amorphous Al2O3 with 7.2 OH per nm², bis(cyclopentadienyl)dihydridomolybdenum adsorbed on a full inhibitor layer of bis(dimethylamino)dimethylsilane (bound by SiMe2(NMe2)2 + H* → SiC4H12N* + C2H7N; 1.8 per nm²), 1.11 nm² cell by rev-vdW-DF2//r2SCAN+rVV10 (remark: not checked against measurements; one patch of a glass that a learned potential made; the slab has a lower form) → adsorption energy of the intact molecule, negative when bound -0.54 eV
pristine Mo(110), reaction MoCl5 → MoCl4* + Cl* at a full inhibitor layer of acetylacetone (enol) (bound by Hacac → C5H7O2* + ½ H2; 3.3 per nm²), less one molecule per cell,, 1.54 nm² cell, gas at 10 Pa by transition-state theory on rev-vdW-DF2//r2SCAN+rVV10 (remark: not checked against measurements; an unconfirmed saddle; with estimated vibrations) → Arrhenius activation energy referenced to the adsorbed state at 400 °C 0.43 eV, common logarithm of the forward reaction rate coefficient (per second, from the adsorbed state) at 400 °C 10.0, log10 of the back-reaction rate constant in s⁻¹ at 400 °C 12.5, log10 of the forward turnover frequency in s⁻¹ at 400 °C, neglecting the reverse reaction 4.1
Ru-for-Al substitution at the CSL interface of RuAl(110) and 3C-SiC(111) (Si-terminated), one antisite atom per 1.64 nm², matched at 13:20 surface cells, rotated by 16.1°, SiC strained by 0.8% and -1.3% by DFT-r2SCAN (remark: not checked against measurements; an idealized interface, with no sites tried inside the SiC; the host has moments that may be an artifact; includes a transfer of charge that parted faces wouldn't have) → free-surface segregation energy from a substitutional site in bulk RuAl (negative if bound) (antisite atom on the SiC fracture surface) 1.76 eV
gaseous TiF4(NMe3), name: tetrafluoro(trimethylamine)titanium by ωB97M-V//ωB97X-D3(BJ) (remark: not checked against measurements) → vertical IP 10.64 eV, first adiabatic ionization energy (cation fragmented but still loosely held together) 8.53 eV, vertical EA 0.35 eV, adiabatic electron affinity (AEA) 1.29 eV, anion VDE 2.10 eV
a-SiO<sub>2</sub> functionalized with OH at 4.1 groups/nm², Si atom (in C6H15O3Si; bonded to 3 O, and to O of the surface) of the adsorbed product of the step O-H* + Si(OEt)4 → O-Si(OEt)3* + EtOH, coverage 0.69 per nm² by PBEsol ΔSCF on r2SCAN+rVV10 geometries (remark: its lab check passed, but had no case like this; one small patch, and a learned potential made the glass; the surface is metastable, as it has a lower form; the product may have lower forms) → BE(Si 2p3/2) relative to E<sub>vac</sub> of the surface prior to adsorption (single-line experimental calibration) 107.86 eV, E<sub>B</sub>(Si 2p3/2) − E<sub>B</sub>(substrate Si 2p3/2) -0.73 eV
SiO2 on Si3N4, N atom (bonded to 3 Si at 1.71 to 1.76 Å; 1.8 Å from the defect's centre; 2.2 Å into the amorphous Si3N4 from the interface) at a Si dangling bond (backed by two N and one O) (charge +1; 1.9 Å into the amorphous Si3N4 from the interface) in a stack by r2SCAN ΔSCF on HSE06 geometries (remark: atoms' shifts narrowly missed their lab check; one small model of the interface) → N 1s core-level shift (CLS) referenced to the same atom in the defect-free cell 1.17 eV
amorphous Si3N4 with 4.3 NH2 and 4.3 NH per nm², bis(cyclopentadienyl)dimethylhafnium adsorbed on a full inhibitor layer of acetylacetone (enol) (bound by Hacac + NH2* → C5H7O2* + NH3; 3.4 per nm²), 1.16 nm² cell by ωB97M-V//r2SCAN+rVV10 (remark: not checked against measurements; one patch of a glass that a learned potential made; the slab has a lower form) → adsorption energy of the intact molecule, negative when bound -0.85 eV
clean β-Ga<sub>2</sub>O<sub>3</sub>(010) surface, reaction Ga* + 3 H(Me2amd)(g) → Ga vacancy holding 3 H + Ga(Me2amd)3(g) (Me2amd = N,N'-dimethylacetamidinate) at a top Ga atom (originally bonded to 3 O), 1.37 nm² cell by HSE06-D3(BJ)//r2SCAN+rVV10 (remark: r2SCAN+rVV10 missed its lab check on which materials etch; the surface is metastable, as it has a lower form) → net reaction energy per atom removed -2.68 eV
IGZO (R3m), P substituting for O, on the 3a site with 3 Ga neighbours at a mean 1.91 Å, in the growth that favours it most, with chemical potentials relative to the elements of -1.35 eV for P and -3.07 eV for O by r2SCAN with HSE06 band edges (remark: an unsure finite-size correction; not checked against measurements) → formation energy (charge +4, Fermi level at VBM) -4.10 eV
gas-phase reaction Ga(OtBu) → Ga(OH) + Me2C=CH2 by ωB97M(2)//PBE0-D3(BJ) (remark: not checked against measurements) → ΔH_298K for the reaction 61.9 kJ mol⁻¹
bare Ru(0001) surface, F atom (bonded to Hf, and to Ru of the surface; one of 3 alike) of intact adsorbed HfF4, coverage 0.99 per nm² by r2SCAN ΔSCF on r2SCAN+rVV10 geometries (remark: its lab check passed, but had no case like this) → F 1s BE (vs. E<sub>F</sub>, one-point calibration to experiment) 684.05 eV
process SeOF<sub>2</sub>(g) + e⁻ → SeF<sub>2</sub>(g) + O⁺(g) + 2e⁻ by B2GP-PLYP-D3(BJ)//ωB97X-D3(BJ) (remark: not checked against measurements) → E<sub>th</sub> (thermochemical, 0 K) 18.13 eV